{"formula": "Co", "sg": "P6₃/mmc", "case": "tensile loading in the [10-10] direction, uniaxial stress state", "xc": "DFT (PBEsol)", "remark": "past the first instability in PBEsol", "total magnetic moment of the 2-atom cell at a tensile strain of 27.5% [μ_B]": 3.42, "total magnetic moment of the 2-atom cell at a tensile strain of 30% [μ_B]": 3.43}